DFT results

transition-state theory on optB88-vdW//r2SCAN+rVV10 gives bis(ethylcyclopentadienyl)ruthenium adsorbed on a full inhibitor layer of butanoic acid (bound by nPrCOOH → C4H7O2* + ½ H2; 6.1 per nm²) on clean Cu(111) (surface cell area 1.48 nm²) (remark: not checked against measurements; with estimated vibrations) a 150 °C rate constant for desorption as the intact molecule, as log10(k/s⁻¹) of 11.6 and a 250 °C rate constant for desorption as the intact molecule, as log10(k/s⁻¹) of 12.9.

transition-state theory on rev-vdW-DF2//r2SCAN+rVV10 predicts that an inhibitor layer of benzaldehyde (bound by benzaldehyde → benzaldehyde*) on bare TiN(100) (1.78 nm² cell, 0.6 molecules per nm²) (remark: r2SCAN+rVV10 missed its lab check on layers' densities and losses) has a 150 °C rate constant for desorption as the intact molecule, as log10(k/s⁻¹) of 0.5, a 250 °C rate constant for desorption as the intact molecule, as log10(k/s⁻¹) of 4.1, a 350 °C rate constant for desorption as the intact molecule, as log10(k/s⁻¹) of 6.5 and a 450 °C rate constant for desorption as the intact molecule, as log10(k/s⁻¹) of 8.2.

transition-state theory on optB88-vdW//r2SCAN+rVV10 gives tetrakis(dimethylamido)hafnium adsorbed on a full inhibitor layer of butanethiol (bound by BuSH → C4H9S* + ½ H2; 6.1 per nm²), less one molecule per cell, on clean W(110) (surface cell area 1.48 nm²) (remark: not checked against measurements; the reference layer relaxed to a lower form; with estimated vibrations) a 150 °C rate constant for desorption as the intact molecule, as log10(k/s⁻¹) of 10.1, a 250 °C rate constant for desorption as the intact molecule, as log10(k/s⁻¹) of 11.8 and a 350 °C rate constant for desorption as the intact molecule, as log10(k/s⁻¹) of 13.0.

transition-state theory on HSE06-D3(BJ)//r2SCAN+rVV10 gives tricarbonyl(trimethylenemethane)ruthenium adsorbed on a full inhibitor layer of octylphosphonic acid (bound by OctPO3H2 + OH* → PC8H18O3* + H2O; 4.1 per nm²) on amorphous SiO2 with 4.1 OH per nm² (1.45 nm² cell) (remark: not checked against measurements; one patch of a glass that a learned potential made; the slab has a lower form; with estimated vibrations) a 150 °C rate constant for desorption as the intact molecule, as log10(k/s⁻¹) of 12.3.